Compound	System	Method	off-center displacement of Ir [angstrom]
4H-silicon carbide	iridium on the carbon site (Ir$_{\mathrm{C}}$), 4H polytype, Ir displaced from the quasi-cubic C site, q = -1	DFT (r2SCAN)	0.55